First-principles data

Crystal; Symmetry; System; Method; Remark; Change in cell volume [%]
ordered Ni2Ge0.5Si0.5; P-6m2; pressurized to 2.5 GPa; DFT (PBEsol); -; -1.144
Zr2Sn2S7Se; P3m1; pressurized to 2 GPa; r²SCAN+D3(BJ); -; -5.273
ordered Ge0.75Si1.25C; P3m1; pressurized to 3 GPa; DFT (PBE); doubtful: the k-mesh, or the interpolation on it, may be too coarse; -3.059
IrCoGe; P63/mmc; pressurized to 6 GPa; DFT (PBEsol); -; -2.145
AlVO4; P-421m; pressurized to 4 GPa; DFT (PBEsol); -; -2.318
MgGeO3; P4mm; pressurized to 1 GPa; PBE+D3(BJ); -; -0.929
Pb5C4Ge; R3m; at 0.5 GPa; DFT (PBEsol); -; -0.640
chalcopyrite CuGaSe2; I-42d; at 4 GPa; DFT (PBEsol); -; -4.804
MgZn2O3; R3; at 10 GPa; DFT (PBEsol); -; -6.188
AuInSTe; R3m; at 1.5 GPa; DFT (PBE); -; -4.320
GeBi4Te7; P-3m1; pressurized to 3 GPa; rev-vdW-DF2; -; -6.545
Hf3Al3C5; P63/mmc; at 4 GPa; DFT (PBE); -; -1.885